{"compound": "film of Cu(100) [Fm-3m] on CoAsS(010) [Pca21], coincidence cell 3", "method": "r2SCAN+rVV10", "shortest nearest-neighbor distance across the interface [Å]": 2.16, "potential step due to the interface dipole [eV]": -0.596}
{"compound": "1L-ZrS2/1L-PbI2", "method": "r2SCAN+rVV10 with HSE06 band edges", "remark": "this method failed a lab check: barrier for holes", "ΔEv (PbI2 relative to ZrS2) [eV]": 0.205}
{"compound": "Pt(111) [Fm-3m]/CeO2(111) [Fm-3m] interface, coincidence cell 3", "method": "r2SCAN+rVV10 with HSE06 band edges", "remark": "this method failed a lab check: a barrier's change between two metals on one substrate", "ΦBn [eV]": 0.778, "ΦBp [eV]": 2.70}
{"compound": "film of Hf2Si(101) [I4/mcm] on Zn2SnO4(100) [Imma] [spinel (110)]", "method": "r2SCAN+rVV10", "shortest nearest-neighbor distance across the interface [Å]": 1.79, "potential step due to the interface dipole [eV]": -1.25}
{"compound": "film of Ge2Sb2Te5(0001) [P-3m1] on ZnS(0001)A [P63mc] [4H polytype]", "method": "r2SCAN+rVV10", "work of separation W_sep [J m-2]": 0.446, "shortest nearest-neighbor distance across the interface [Å]": 2.55, "potential step due to the interface dipole [eV]": 0.0495}
{"compound": "HfSe2(0001) [P-3m1]/MoO3(100) [Pnma]", "method": "r2SCAN+rVV10 with HSE06 band edges", "ΔEv (HfSe2 relative to MoO3) [eV]": 3.03, "ΔEc (HfSe2 relative to MoO3) [eV]": 0.825}
{"compound": "ZnTiO3(0001) [R-3]/BeS(110) [F-43m]", "method": "r2SCAN+rVV10 with HSE06 band edges", "ΔEv (ZnTiO3 relative to BeS) [eV]": 0.524, "ΔEc (ZnTiO3 relative to BeS) [eV]": 1.21}
{"compound": "film of Ca3WO6(001) [P21/c] on CaZrO3(010) [Pnma]", "method": "r2SCAN+rVV10", "work of separation W_sep [J m-2]": 2.96, "shortest nearest-neighbor distance across the interface [Å]": 2.01, "potential step due to the interface dipole [eV]": -1.03}
{"compound": "film of ScAl3(100) [Pm-3m] on RuAl(110) [Pm-3m]", "method": "r2SCAN+rVV10", "work of separation W_sep [J m-2]": 4.14, "shortest nearest-neighbor distance across the interface [Å]": 2.52, "V_CPD [eV]": -0.356}
{"compound": "film of Ta2B(101) [I4/mcm] on SrTa2O6(100) [Pnma]", "method": "r2SCAN+rVV10", "shortest nearest-neighbor distance across the interface [Å]": 2.05, "potential step due to the interface dipole [eV]": 0.350}
{"compound": "P6/mmm YGa2(10-11) on P-3m1 Cs2PtC2(10-10), fit 2", "method": "r2SCAN+rVV10 with HSE06 band edges", "remark": "this method failed a lab check: a barrier's change between two metals on one substrate", "ΦBn [eV]": 1.37, "ΦBp [eV]": 0.146}
{"compound": "Cu(111) [Fm-3m]/CdSe(110) [F-43m] interface, coincidence cell 2", "lab value": "Cu on CdSe: Schottky barrier for electrons 0.33 eV (300 K, n-type)", "method": "r2SCAN+rVV10 with HSE06 band edges", "remark": "this method failed a lab check: a barrier's change between two metals on one substrate", "ΦBn [eV]": -0.117, "ΦBp [eV]": 1.51}